According to HSE, SrLaON (P4/mmm) has a calculated lowest direct bandgap of 1.36 eV, a calculated fundamental gap including spin–orbit effects of 1.02 eV and a calculated minimum direct band gap with spin-orbit coupling of 1.20 eV. At the r²SCAN level, La4Ni2N (C2/m) shows an electron occupation of the 2p subshell per nitrogen atom of 3.9 and an occupied N 2p band centre relative to E_F of -3.00 eV.